DFT results

Within rev-vdW-DF2, the reaction Ni(Cp)* + H* → Ni* + CpH* on Ni-terminated δ-Ni2Si(100) (axes b < a < c) (remark: this method missed its lab check; the saddle is only one stage's, and another may be higher; DFT didn't follow the whole path) is found to have an activation energy relative to the separately adsorbed reactants of 0.63 eV.
An O atom (bonded to 2 In and 2 Ga at 1.95 to 2.31 Å) in In-Ga-Zn oxide (amorphous, 2:1:2 metal atomic ratio) (defect-free quenched configuration #1) was studied in LAK on r²SCAN geometries (remark: such values missed their lab check; a learned potential made the glass; the sign means little, as η is near 1), where its electric quadrupole coupling constant C_Q of the O-17 nucleus equals -1.74 MHz.
Within PBE0-D3(BJ)/SMD//B3LYP-D4 with no outer waters, the aqueous conversion of [Co(C2H4NO2)(H2O)4]⁺ (octahedral, quartet, ligand bound by 1 O on N and 1 carbonyl O, protonated at amide N) to [Co(C2H4NO2)(H2O)3]⁺ (trigonal bipyramidal, quartet, ligand bound by 1 O on N and 1 carbonyl O, protonated at amide N) (balanced by liquid water; ligand, in any protonation state: acetohydroxamate) (remark: not checked against measurements) is found to have a ΔG° at 25 °C of 5.7 kJ mol⁻¹.
In2O3 (cubic, Ia-3) with 6.25% Si occupancy of the In sublattice (1.9×10²¹ cm⁻³) (ordered array of neutral impurities, 6 nearest-neighbor O, pure host's r2SCAN lattice, local symmetry -3, spin-orbit coupling neglected) was studied in LAK on r²SCAN geometries (remark: not checked against measurements; another form is close in energy, and other methods may prefer it), where its doping-induced valence band edge shift (aligned at the host cores) equals 0.012 eV, its spectral weight PKm(k) of the valence band edge state equals 77 %, its VBM weight on Si equals 0.1 %, its doping-induced conduction band edge shift (aligned at the host cores) equals -0.118 eV, its unfolded spectral weight of the conduction band minimum equals 97 % and its Si contribution to the conduction band minimum equals 2.0 %.
the gas-phase dissociative electron attachment e⁻ + Y(SMe)3 → Y(SMe)2⁻ (rearranged) + SMe was studied in PBE0-D3(BJ)//ωB97X-D3(BJ) (remark: not checked against measurements), where its 0 K thermochemical limit for the reaction equals 2.84 eV.
Within transition-state theory on optB88-vdW//r²SCAN+rVV10, the reaction O-H* + Ru(tmm)(CO)3 → O-Ru(CO)3(tmm·H)* (Ru(tmm)(CO)3 = tricarbonyl(trimethylenemethane)ruthenium) at a full inhibitor layer of 3-hexyne (bound by hexyne + H* → C6H11*; 3.0 per nm²), less one molecule per cell, on hydroxylated ZrO2(-111) in the monoclinic phase, with 4.5 bridging OH/nm² (surface cell area 1.33 nm², p = 10 Pa) (remark: not checked against measurements; the product can fall back, so it assumes a further step that takes 1 s; the reference layer relaxed to a lower form; with estimated vibrations) is found to have a log10(net TOF / s⁻¹) at 150 °C, without competing reactions of -8.7, a log10(net TOF / s⁻¹) at 250 °C, without competing reactions of -9.3 and a log10(net TOF / s⁻¹) at 350 °C, without competing reactions of -9.9.
La-doped wurtzite Al0.75Sc0.25N with La on 2.08% of cation sites (stress-free, single Al35Sc12LaN48 special quasirandom structure, collective polarization reversal through the hexagonal-BN-like intermediate) was studied in r²SCAN+rVV10, where its volume per cation at the transition state equals 21.76 Å3, its ratio of lattice constants c/a at the transition state equals 1.279 and its calculated energy band gap (at the transition state) equals 2.19 eV.
A Mo interstitial defect (Mo_{i}) in 4H-carborundum (spin magnetic moments of 2 and 1 μB in charge states +2 and +1, respectively) was studied in r2SCAN (remark: the spin is unsure; such values missed their lab check), where its spectral width of the emission at T = 0 K (e⁻ capture, initial q = +2) equals 0.36 eV.
Pd5CdSe [P4/mmm] (r2SCAN structure) was studied in r²SCAN + Boltzmann transport with a constant relaxation time (remark: this method missed its lab check on Hall coefficients for a constant mean free path; a component's sign depends on the scattering that is assumed), where its initial slope dρ_H/dB of the ordinary Hall resistivity for B ∥ a at 295 K (negative if electron-like) equals 5.09 ×10⁻¹⁰ m³/C, its 295 K low-field ordinary Hall coefficient (B along c, electrons negative, holes positive) equals 0.112 ×10⁻¹⁰ m³/C and its direction-averaged initial slope dρ_H/dB of the ordinary Hall resistivity at 295 K (negative if electron-like) equals 3.43 ×10⁻¹⁰ m³/C.
A surface O atom (bonded to 2 Ga, and to Si of the adsorbate; 0.2 Å above the adsorbate-free surface's top heavy atom) beside the adsorbed product of the step SiMe3(NMe2) → SiMe3* + NMe2* on bare (010) β-Ga2O3 (θ = 0.73 nm⁻²) was studied in HSE06 ΔSCF on r²SCAN+rVV10 geometries (remark: its lab check passed, but had no case like this; the surface is metastable, as it has a lower form; the product may have lower forms), where its O 1s BE (vs. E_vac of the adsorbate-free surface, one-point calibration to experiment) equals 537.37 eV and its binding energy offset of the oxygen 1s photoemission peak from the substrate's own peak equals 1.08 eV.
gaseous NbCl5⁺ (doublet, cation of: niobium pentachloride) was studied in ωB97X-D3(BJ), where its zero-point vibrational energy equals 0.191 eV and its highest harmonic vibrational frequency equals 516 cm^-1.
A Ni interstitial defect (Ni_{i}) in WN (tungsten mononitride) [Pm-3m, no. 221] was studied in optB86b-vdW on r²SCAN geometries (remark: not checked against measurements), where its E_sol(Ni) vs. bulk Ni equals 1.64 eV.
Within ωB97M-V//ωB97X-D3(BJ), the pre-reactive complex for gas-phase ligand exchange between MoO2I2 and AlH(CH3)2 to form MoH(O)2I and Al(CH3)2I (2S+1 = 1) (remark: not checked against measurements) is found to have a relative enthalpy at 298 K (vs. separated reactants) of -82.9 kJ mol⁻¹.
Within ωB97X-D3(BJ), gaseous AsH2(OiPr)⁻ (doublet, anion of: isopropoxyarsine) (remark: the ion is at best metastable) is found to have a stockholder (Hirshfeld) charge on As of -0.25 e, a Hirshfeld partial charge of each terminal H ligand at the As center of -0.07 e, a sum of Hirshfeld atomic charges over the isopropoxido ligand of -0.62 e, a Hirshfeld ρs(As) of 0.72, an unpaired spin population on each terminal H of the central As from Hirshfeld analysis of 0.02 and a Hirshfeld spin population on the isopropoxide ligand of 0.23.
Within transition-state theory on r²SCAN+rVV10, the reaction N-H* + MoCl5 → N-MoCl4* + HCl at a full inhibitor layer of benzotriazole (bound by benzotriazole + NH2* → C6H4N3* + NH3; 3.4 per nm²) on amorphous Si3N4 with 4.3 NH2 and 4.3 NH per nm² (1.16 nm² cell, gas at 10 Pa) (remark: not checked against measurements; a higher saddle may lie on the way; an unconfirmed saddle; its edge-sharing tetrahedra may be unusually reactive; one patch of a glass that a learned potential made; other bonds change too; the by-product is still bonded; the slab has a lower form; with estimated vibrations) is found to have a log10(net TOF / s⁻¹) at 250 °C, without competing reactions of -20.7, a log10(net TOF / s⁻¹) at 400 °C, without competing reactions of -16.5 and a log10(net TOF / s⁻¹) at 550 °C, without competing reactions of -13.9.
SrTiO3 perovskite (1 W_Ti + 1 Sr vacancy per 4 f.u.) (relaxed to zero stress, lowest-energy configuration sampled, SG P1) was studied in HSE06 on r²SCAN+rVV10 geometries (remark: not checked against measurements), where its calculated energy band gap equals 2.62 eV.
(cyclopentadienyl)tris(dimethylamido)hafnium adsorbed on amorphous HfO2 with 6.7 OH per nm² (1.19 nm² cell, gas at 10 Pa) was studied in transition-state theory on HSE06-D3(BJ)//r²SCAN+rVV10 (remark: not checked against measurements; includes a rearrangement of the surface; one patch of a glass that a learned potential made), where its log10 of the fractional coverage of physisorbed or chemisorbed intact molecules in equilibrium with the gas at 250 °C, not counting reactions equals -3.2.
Within B3LYP-D4/C-PCM, the first intermediate in the aqueous cleavage of the Si-N bond of Si(NH2)(OH)2-NHSiH3 (a cluster model of silicon nitride) by F⁻ (3 further explicit waters, etchant at 1 mol/L, associative path; at this point: adduct) is found to have a Si–N distance to the leaving group of 1.747 angstrom, a silicon–fluorine distance in the new bond of 1.783 angstrom and an angle between the newly bound group and the leaving group at the reaction center of 88 °.
the gas-phase dissociative electron attachment e⁻ + AsCl2(NEt2) → AsCl(NEt2)⁻ + Cl was studied in r²SCAN-D4//ωB97X-D3(BJ) (remark: not checked against measurements), where its 0 K thermochemical limit for the reaction equals 2.00 eV.
Within scalar-relativistic PBE0, an isolated pair of neutral Cr and Cs atoms (lowest electronic state found, classical scattering by the repulsive part of the potential, by centre-of-mass energy) (remark: not checked against measurements) is found to have a σm at 100 eV of 4.67 Å², a σm at 300 eV of 2.86 Å², a σm at 1000 eV of 1.50 Å² and a σm at 3000 eV of 0.783 Å².
Within HSE06, B on O's site in HfZrO4 [P21] (an ordered alloy, on the 2a site with 2 Zr + 1 Hf + 1 O neighbours at a mean 2.21 Å) (remark: a further charge may be stable) is found to have a most positive stable charge of 3 e and a lowest stable defect charge state of -3 e.
Ti(NMe2)4 adsorbed on bare MgO(100) (coverage 0.71 per nm², intact) was studied in r²SCAN+rVV10, where its total Bader charge summed over the adsorbate atoms, net of nuclear charge equals -0.23 e and its vacuum-level change caused by the adsorbate equals -0.20 eV.
H interstitial in amorphous In-Zn-O (In:Zn = 1:3) (charge state -1, H bonded to two Zn atoms (1.61 and 1.65 Å), closest O 2.27 Å away from H) was studied in r2SCAN (remark: a learned potential made the glass; this method's wavenumbers just missed their lab check), where its harmonic ν_max of H equals 1757 cm^-1 and its Bader charge of the hydrogen atom equals -0.42 e.
Within r²SCAN with semicore states, an O atom (bonded to 2 In and 1 Ga at 1.83 to 2.20 Å) in amorphous InGaZnO4 (cooled at 3 K/ps) (defect-free, quenched sample 1) (remark: such values missed their lab check; a learned potential made the glass) is found to have an electric quadrupole coupling constant C_Q of the O-17 nucleus of -5.06 MHz.